Simulation summary

Formula; Space group; Method; Result
MnPd3Pt2; Cmmm; DFT (r2SCAN); bulk modulus K 197 GPa
Mg2NiGa8; P4/mmm; DFT (r2SCAN); DOS at E_F 0.32 per eV per atom
ScTiSb; P4/nmm, tetragonal; DFT (r2SCAN); "EFG V_zz (Sc) -2.38 ×10²¹ V/m²; Sc-site field-gradient asymmetry parameter 0.01; magnitude of the Sc quadrupole coupling constant 12.6 MHz; maximum scandium nuclear quadrupole resonance (NQR) frequency 2.71 MHz; EFG V_zz (Ti) 1.44 ×10²¹ V/m²; Ti-site field-gradient asymmetry parameter 0.07"
Fr2AmBr4; I4/mmm, tetragonal; r²SCAN+rVV10; "EFG V_zz (Fr) -5.80 ×10²¹ V/m²; Fr-site field-gradient asymmetry parameter 0.00"
TaMnFeSi; F-43m, cubic; hybrid DFT (HSE06); calculated band gap 1.28 eV
BiInV2O8; P-3m1, trigonal; DFT (r2SCAN); effective mass of conduction electrons within the a–b plane 1.5 m₀
LaAu4Ga2Al; R-3m, rhombohedral; DFT (r2SCAN); product of resistivity and electron mean free path along the least favourable axis 23.7 ×10⁻¹⁶ Ω m²
LaScAu4In2; R-3m, rhombohedral; DFT (r2SCAN); N(E_F) with SOC 0.50 per eV per atom
LaRhPdGa2; P4/nmm; DFT (r2SCAN); calculated band gap 0.00 eV
La3BiN; P63/mmc, hexagonal; r²SCAN+rVV10; "absorption cross section per unit volume of a small sphere in water from 400 to 700 nm 15 μm²/μm³; absorption cross section per unit volume of a small sphere in water from 700 to 1350 nm 11 μm²/μm³"
CaMg12Zn5; Immm, orthorhombic; DFT (r2SCAN); "interband part of Im ε(ω) at a photon energy of 3 eV 5.2; interband part of Im ε(ω) at a photon energy of 5 eV 1.5"
Co5Cr3O16; Cm, monoclinic; r²SCAN+U; "NN Cr–O separation 1.78 Å; NN Co–O separation 1.84 Å"
ScNi4As2; P42/mnm, tetragonal; DFT (r2SCAN); "hyperbolic spectral bandwidth Δ(ħω) 0.00 eV; mean interband ε″ (800–2500 nm) 43"
RhPt2Ag; R-3m, rhombohedral; hybrid DFT (HSE06); calculated band gap 0.00 eV
SrMg5Pd2; Immm, orthorhombic; DFT (r2SCAN); "G-modulus 20.6 GPa; Young's modulus 53.7 GPa; Poisson's ratio 0.30; ρ_calc 3.82 g/cc; bulk modulus B 45.2 GPa; universal anisotropy index A^U 0.51"
Y4MnOS6; P63mc, hexagonal; DFT (r2SCAN); ρ_calc 4.39 g/cc